Computed values

formula	symmetry	system	theory	remark	result	lab value
Si₅C₃Ge₂	Cm	-	MACE-MPA-0 (machine-learned potential)	-	bulk modulus 132 GPa	-
titanium molybdenum nickel silicide Ti₂MoNiSi₄	Pm	-	RPBE	-	density of states within about 0.4 eV of the Fermi level 0.454 states/eV per atom	-
FeS	P4/nmm	sheet, 2 layers	PBE+D3(BJ)	doubtful	density of states within about 0.2 eV of the Fermi level 0.510 states/eV per atom	-
NiCu6	C2/m	(100) surface, 12.6 Å film	PBE	doubtful: the k-mesh, or the interpolation on it, may be too coarse	density of states within about 0.2 eV of the Fermi level 0.455 states/eV per atom	-
ordered Ga₀.₇₅Al₀.₂₅As	Pm	neutral vacant aluminum site (site 2 of 2), 32-atom cell, from the pure elements	PET-MAD-S 1.6 (machine-learned potential)	-	defect formation energy 3.93 eV	-
HfSSe	P3m1	atomically thin sheet, 3 layers	HSE06@PBE	-	electron affinity 4.73 eV	-
C15b SnCu₄Mg	-	neutral magnesium-on-tin antisite defect, 24-atom cell, from the pure elements	LDA	doubtful: it includes the strain energy of another functional's geometry	defect formation energy 0.23 eV	-
Al₂Ga₂HgCdTe₈	C2	-	LDA	doubtful: it includes the strain energy of another functional's geometry	energy of formation -0.32 eV/atom	-
Sn₂AsPCl₂	Pm	-	LDA	-	mean electronic relative permittivity 7.785; long-wavelength refractive index (mean over directions) 2.790	-
Mg2Zn2SSe3	P3m1	N substituting for S, 1 in 4	r²SCAN	-	calculated widest gap near the Fermi level 2.467 eV; calculated gap between filled and empty levels 0.000 eV	-
A15 AuZr₃	Pm-3n	neutral vacant zirconium site, 32-atom cell	PBE	-	mean outward shift of the defect site's first shell of neighbours -0.040 Å; largest shift of a host atom 0.366 Å	-
silica (SiO₂)	Pna2₁	-	HSE03	-	calculated band gap 7.13 eV	SiO2 (quartz, P3121): band gap 9.0 eV (approximate)